First-principles data

compound	symmetry	system	theory	remark	result
I4/mmm Dy2O2Te(101) deposited on Fd-3m Si(111)	-	-	r²SCAN+rVV10	-	shortest nearest-neighbour distance across the interface 1.72 Å
Co2FeSi	Fm-3m, cubic	(331) facet	DFT-r2SCAN	-	work function φ 4.37 eV
Pm-3m SrMg(100) deposited on Fm-3m TaN(100)	-	-	r²SCAN+rVV10	-	ideal work of separation (W_sep) 1.70 J/m^2; shortest nearest-neighbour distance across the interface 2.07 Å; contact potential difference V_CPD 0.284 eV
CuGeAs2	I-42d	(001) surface	DFT-r2SCAN	-	work function φ 4.99 eV
HfSe2 monolayer contacted by Sb(0001)	-	-	r²SCAN+rVV10 with HSE06 band edges	this method failed a lab check: a barrier's change between two contacts, against spectra	n-type SBH 0.209 eV; p-type SBH 0.927 eV
Pm-3m BaSnO3(110) covered by Fm-3m SrCl2(110), lattice match 4	-	-	r²SCAN+rVV10 with HSE06 band edges	-	VBM of SrCl2 relative to BaSnO3 -0.357 eV; CBM of SrCl2 relative to BaSnO3 3.71 eV
I-42m V3S(110) deposited on Fm-3m TiN(100)	-	-	r²SCAN+rVV10	-	ideal work of separation (W_sep) 2.07 J/m^2; shortest nearest-neighbour distance across the interface 1.99 Å; contact potential difference V_CPD 0.715 eV
R-3m BaTiF6(11-20) deposited on R-3 BaSnF6(11-20)	-	-	r²SCAN+rVV10	-	ideal work of separation (W_sep) 0.781 J/m^2; shortest nearest-neighbour distance across the interface 2.69 Å; interfacial dipole 0.0815 eV
Sn3Ta gate on amorphous HfO2	-	-	DFT-r2SCAN	a learned potential made the glass; this method failed a lab check: effective work function on HfO₂	effective gate work function φm,eff 4.16 eV
ZnIn2GeN4	I-42m	-	an estimate of the branch point (r²SCAN)	-	EBP − E_VBM 1.51 eV
RuAl(110) on ZrO2(001) (baddeleyite structure)	-	-	r²SCAN+rVV10 with HSE06 band edges	-	n-type SBH 1.32 eV
P63/mmc CaIn2P2(0001) deposited on P63/mmc WS2(0001)	-	-	r²SCAN+rVV10	-	ideal work of separation (W_sep) 0.416 J/m^2; shortest nearest-neighbour distance across the interface 2.87 Å; interfacial dipole -0.394 eV
Pm-3m ZrRh3(110)/Pnma SrZrO3(010) contact	-	-	r²SCAN+rVV10 with HSE06 band edges	this method failed a lab check: a barrier's change between two metals on one substrate	n-type SBH 1.92 eV; p-type SBH 3.38 eV
Fd-3m Ge(100) covered by Pnnm CaCl2(010)	-	-	r²SCAN+rVV10 with HSE06 band edges	-	VBM of CaCl2 relative to Ge -3.88 eV; CBM of CaCl2 relative to Ge 2.50 eV
SrCa2O3	P-3m1	-	DFT-r2SCAN	-	incompressibility 108 GPa
Fm-3m Ir(110)/Pmmm KAuO2(001) contact, lattice match 4	-	-	r²SCAN+rVV10 with HSE06 band edges	this method failed a lab check: a barrier's change between two metals on one substrate	n-type SBH 2.00 eV; p-type SBH 0.900 eV
P4/nmm LaCuOSe(102) deposited on F-43m CuI(110)	-	-	r²SCAN+rVV10	-	ideal work of separation (W_sep) 0.612 J/m^2; shortest nearest-neighbour distance across the interface 1.87 Å; interfacial dipole -0.922 eV
AlN/InAlN (In fraction 0.0625) heterojunction on a (10−10) AlN substrate	-	-	HSE06 with spin–orbit coupling	-	CBM of In0.0625Al0.9375N relative to AlN -0.450 eV; theoretical band gap of AlN 5.64 eV; theoretical band gap of In0.0625Al0.9375N 5.04 eV
Cm ScAl3N4(010) [wurtzite (11-20)] on I4/mmm Bi2O2Se(112)	-	-	r²SCAN+rVV10	-	ideal work of separation (W_sep) 1.03 J/m^2; shortest nearest-neighbour distance across the interface 1.78 Å; interfacial dipole -0.162 eV
GaAs/In0.3125Al0.3125Ga0.375As heterojunction on a (001) GaAs substrate	-	-	HSE06 with spin–orbit coupling	-	CBM of In0.3125Al0.3125Ga0.375As relative to GaAs 0.0220 eV; VBM of GaAs relative to In0.3125Al0.3125Ga0.375As 0.0467 eV; theoretical band gap of GaAs 1.30 eV; theoretical band gap of In0.3125Al0.3125Ga0.375As 1.37 eV
Fm-3m NaH(100) covered by F-43m AlP(100)	-	-	r²SCAN+rVV10 with HSE06 band edges	-	VBM of AlP relative to NaH 1.76 eV; CBM of AlP relative to NaH -0.870 eV
I-42d CuInS2(110) covered by P-4m2 InGaSb2(100) [zincblende (110)]	-	-	r²SCAN+rVV10 with HSE06 band edges	-	VBM of InGaSb2 relative to CuInS2 1.02 eV; CBM of InGaSb2 relative to CuInS2 -0.0597 eV
Fddd Ag2SeO4(001) on Fddd Ag2SO4(001)	-	-	r²SCAN+rVV10	-	ideal work of separation (W_sep) 0.909 J/m^2; shortest nearest-neighbour distance across the interface 2.38 Å; interfacial dipole 0.231 eV
KBaHg6	P-6m2, hexagonal	-	DFT-r2SCAN	-	incompressibility 25 GPa
Im-3m Li(110) on Pm-3m FeCo(110)	-	-	r²SCAN+rVV10	-	ideal work of separation (W_sep) 2.16 J/m^2; shortest nearest-neighbour distance across the interface 2.43 Å; contact potential difference V_CPD -1.73 eV
Cmcm InI(010) covered by R-3m ScAlCO(01-12)	-	-	r²SCAN+rVV10 with HSE06 band edges	-	VBM of ScAlCO relative to InI 0.517 eV; CBM of ScAlCO relative to InI 0.269 eV
Pnnm OsP2(101) deposited on Cmcm Sr3Sn2O7(100)	-	-	r²SCAN+rVV10	-	ideal work of separation (W_sep) 0.898 J/m^2; shortest nearest-neighbour distance across the interface 1.78 Å; interfacial dipole 3.90 eV
monolayer InSe on WSi2(110)	-	-	r²SCAN+rVV10 with HSE06 band edges	the sheet didn't stay whole; this method failed a lab check: a barrier's change between two contacts, against spectra	n-type SBH 0.477 eV; p-type SBH 1.94 eV
C2/m BaBiO3(111) covered by Fd-3m C(110)	-	-	r²SCAN+rVV10 with HSE06 band edges	-	VBM of C relative to BaBiO3 -1.15 eV; CBM of C relative to BaBiO3 3.56 eV
P4/mmm TiAl(110) deposited on F-43m ZnSe(100)	-	-	r²SCAN+rVV10	this method failed a lab check: work of separation	ideal work of separation (W_sep) 1.72 J/m^2
P-3m1 Sc2C(01-11) deposited on C2/c Y2SiO5(10-1)	-	-	r²SCAN+rVV10	this method failed a lab check: work of separation	ideal work of separation (W_sep) 1.58 J/m^2
Pm-3m YAg(111) on P63/mmc InSe(0001), fit 2	-	-	r²SCAN+rVV10 with HSE06 band edges	this method failed a lab check: a barrier's change between two metals on one substrate	n-type SBH 0.973 eV; p-type SBH 0.149 eV